| Compound | Symmetry | Method | Permittivity at 633 nm (ε1) | Permittivity at 633 nm (ε2) |
|---|---|---|---|---|
| hexagonal Ge$_{2}$Mn$_{3}$Sc | P6$_{3}$/mmc, hexagonal | r2SCAN meta-GGA | 3.7 | 17 |
| tetragonal AuZr | P4/nmm, tetragonal | r2SCAN meta-GGA | 10 | 22 |
| cubic LuPb$_{3}$ | Pm$\bar{3}$m, cubic | r2SCAN meta-GGA | -18 | 22 |
| Ta4GaAl | P4/mcc | r2SCAN meta-GGA | 7.3 | 23 |
| trigonal C$_{2}$Ga$_{2}$Mo$_{3}$Nb | P3m1, trigonal | r2SCAN meta-GGA | 1.6 | 15 |
| TaPd2Ag | P4/mmm | r2SCAN meta-GGA | -6.7 | 15 |
| orthorhombic CuGa$_{5}$ | Cmmm, orthorhombic | r2SCAN meta-GGA | -36 | 28 |
| CaNiGa3 | I4mm | r2SCAN meta-GGA | -11 | 15 |